First-principles data

## an extra Ag atom in amorphous TiO2, charge +1, mean over cells' lowest sites
r2SCAN results
remark: a learned potential made the glass
Bader charge of Ag: 0.72 e
net spin moment: 0.0 μB